CdHg2Se3 (space group Cc, monoclinic), (010) face, 19.5 Å thick film
functional: Stillinger-Weber (force field)
surface energy σ: 0.65 J/m^2

TiCoAl (space group I4mm, tetragonal), (100) face, 5.6 Å thick film
functional: BEEF-vdW
remark: doubtful: it includes the strain energy of another functional's geometry
surface energy σ: 2.30 J/m^2

YZrCu2Ga2 (space group P-6m2, hexagonal), (11-20) face, 4.2 Å thick film
functional: optB88-vdW
remark: doubtful: it includes the strain energy of another functional's geometry
surface energy σ: 1.73 J/m^2

Ag7Zn2Ga2 (space group Imm2, orthorhombic), (010) face, 5.9 Å thick film
functional: HSE06
remark: doubtful: it includes the strain energy of another functional's geometry
surface energy σ: 0.74 J/m^2

Ti7Ni6 (space group R-3m, rhombohedral), (10-11) face, 12.3 Å thick film
functional: MEAM (force field)
surface energy σ: 2.67 J/m^2

HfMoO4 (space group Cmmm), (100) surface, 13.4 Å film
functional: r2SCAN
surface energy σ: 1.19 J/m^2

Ba2Pt4InSn (space group P-3m1), (10-10) surface, 12.0 Å film
functional: HSE06
remark: doubtful: it includes the strain energy of another functional's geometry
surface energy σ: 1.13 J/m^2

In4NP2As (space group Cm, monoclinic), (010) face, 10.1 Å thick film
functional: PET-MAD-S 1.6 (machine-learned potential)
surface energy σ: 0.59 J/m^2

YCuOSe (space group P4/nmm), (100) surface, 3.8 Å film
functional: r²SCAN+D3(BJ)-ATM
surface energy σ: 0.90 J/m^2

ZrPd2Sb (space group P6_3/mmc, hexagonal), (10-10) face, 7.7 Å thick film
functional: PET-MAD-S 1.6 (machine-learned potential)
surface energy σ: 1.41 J/m^2

Sn2GeSiO8 (space group Imm2, orthorhombic), (010) face, 9.7 Å thick film
functional: rigid-ion Morse (force field)
surface energy σ: 1.68 J/m^2

La4InGa2 (space group R-3m, rhombohedral), (10-11) face, 4.5 Å thick film
functional: LDA
remark: doubtful: it includes the strain energy of another functional's geometry
surface energy σ: 0.97 J/m^2

Hf2FePtSb2 (space group I-42d), (110) surface, 6.6 Å film
functional: PBEsol+SOC
surface energy σ: 1.82 J/m^2

ScInSe2 (space group R3m, rhombohedral), (11-20) face, 7.6 Å thick film
functional: SevenNet-0 (machine-learned potential)
remark: doubtful
surface energy σ: 0.37 J/m^2

La8Ag2Al (space group C2/m), (010) surface, 7.7 Å film
functional: BLYP
remark: doubtful: it includes the strain energy of another functional's geometry
surface energy σ: 0.71 J/m^2

Mg4PdZn2 (space group R-3m, rhombohedral), (0001) face, 7.2 Å thick film
functional: PET-OMat-S (machine-learned potential)
surface energy σ: 0.70 J/m^2

BaTiO3 (space group C2/m, monoclinic), (001) face, 12.1 Å thick film
functional: HSE06
surface energy σ: 0.66 J/m^2

BaCF (space group C2/m, monoclinic), (010) face, 8.7 Å thick film
functional: r2SCAN
surface energy σ: 0.56 J/m^2

LaTi2Ga4 (space group I4/mmm, tetragonal), (100) face, 13.7 Å thick film
functional: PBEsol
surface energy σ: 1.52 J/m^2

TaPd2 (space group Immm, orthorhombic), (010) face, 9.6 Å thick film
functional: PBEsol
surface energy σ: 2.78 J/m^2

layered perovskite Sr2RuO4 (space group I4/mmm), (001) surface, 6.3 Å film
functional: HSE06
remark: doubtful: it includes the strain energy of another functional's geometry
surface energy σ: 0.73 J/m^2

Rh3Cu7 (space group C2/m), (110) surface, 14.1 Å film
functional: PET-OMat-S (machine-learned potential)
surface energy σ: 1.86 J/m^2

Ca3IrIn3Ge2 (space group P-62m, hexagonal), (10-10) face, 12.6 Å thick film
functional: PET-OMAD-S (machine-learned potential)
surface energy σ: 0.88 J/m^2

CaAs2 (space group Pnma, orthorhombic), (001) face, 15.5 Å thick film
functional: LDA
remark: doubtful: it includes the strain energy of another functional's geometry
surface energy σ: 0.82 J/m^2